Simulation summary

1. Fe5Nb(PO4)6 (P1, No. 1): r2SCAN+U field gradient Vzz (Nb) 1.72 ×10²¹ V/m², field gradient's asymmetry (Nb) 0.57, quadrupole coupling size (Nb) 13.3 MHz, highest NQR line (Nb) 2.16 MHz